Simulation summary

[RPBE//rev-vdW-DF2] HCOOH* → COOH* + H* on Mo(321) already carrying 9.0 × 10¹⁴ CO/cm², 1.11 nm² cell (remark: the layer rearranges into a higher form than its reference, and a lower one may exist; the layer has a lower arrangement that the search missed; the search may have missed a lower arrangement of the layer): reverse activation barrier from the separately adsorbed products = 0.70 eV
[optB88-vdW//rev-vdW-DF2] adsorbed SiH₃Cl → adsorbed SiH₂Cl + adsorbed H on Co/Si-terminated CoSi(100) bearing 3.2 Me-amd ligands per nm², 1.56 nm² cell, Me-amd: N,N'-dimethylacetamidinate (remark: the same calculation in rev-vdW-DF2 missed its lab check on clean surfaces' barriers; the layer rearranges into a lower form than its reference; the layer has a lower arrangement that the search missed; the surface itself rearranges; the layer rearranges into a higher form than its reference, and a lower one may exist): reverse activation barrier from the separately adsorbed products = 0.74 eV
[optB88-vdW//rev-vdW-DF2] AlH(CH₃)₂* → AlH(CH₃)* + CH₃* on Al-terminated Al₃Ta(110) with 3.6 N(CH₃)₂ nm⁻² preadsorbed, 1.4 nm² cell (remark: the same calculation in rev-vdW-DF2 missed its lab check on clean surfaces' barriers; an adsorbed state may be short-lived; the layer rearranges into a higher form than its reference, and a lower one may exist; only an estimate, as no saddle converged): reverse activation barrier from the separately adsorbed products = 0.82 eV
[r2SCAN+rVV10//rev-vdW-DF2] N₂H₄(ad) → 2 NH₂(ad) on Ir(211) (NH precoverage: 9.1 nm⁻²), 1.09 nm² cell (remark: the same calculation in rev-vdW-DF2 missed its lab check on clean surfaces' barriers; the layer rearranges into a higher form than its reference, and a lower one may exist; the barrier may be too high, as the path starts above the reactants' lowest state; the saddle has no imaginary mode on a rigid slab; the barrier may be too low, as DFT didn't follow the whole path): reverse activation barrier from the separately adsorbed products = 2.28 eV
[RPBE//rev-vdW-DF2] HCOOH* dissociation to HCO* + OH* on Ru(0001) with 1.3 chd/nm² preadsorbed, 1.59 nm² cell, chd: 1,3-cyclohexadiene (remark: an adsorbed state may be short-lived; the search may have missed a lower arrangement of the layer): reverse activation barrier from the separately adsorbed products = 0.72 eV
[rev-vdW-DF2] reaction SiH2Cl2* → SiH2Cl* + Cl* on Si-terminated MnP-type RhSi(011) (axes b < a < c) precovered with 4.4 CH2CHCH2 per nm², 1.58 nm² cell (remark: this method missed its lab check on clean surfaces' barriers; the layer rearranges into a higher form than its reference, and a lower one may exist; the barrier may be too high, as the path starts above the reactants' lowest state): reverse activation barrier from the separately adsorbed products = 2.49 eV
[optB88-vdW//rev-vdW-DF2] reaction CO* → C* + O* on Ru/Si-terminated CsCl-type RuSi(110) precovered with 14.4 Si per nm², 0.97 nm² cell (remark: the same calculation in rev-vdW-DF2 missed its lab check on clean surfaces' barriers; the surface itself rearranges): reverse activation barrier from the separately adsorbed products = 3.31 eV, TS energy vs. gas-phase reactant = 0.42 eV, ΔETS relative to the clean surface (gas-phase reference for both) = -0.64 eV
[RPBE//rev-vdW-DF2] dissociation step *HCOOH → *HCO + *OH on Cl/Rh(211) with 5.6 Cl atoms per nm² already on the surface, 1.07 nm² cell (remark: the barrier may be too high, as the path starts above the reactants' lowest state; the layer rearranges into a higher form than its reference, and a lower one may exist): reverse activation barrier from the separately adsorbed products = 0.87 eV, TS energy vs. gas-phase reactant = 1.64 eV, ΔETS relative to the clean surface (gas-phase reference for both) = 1.13 eV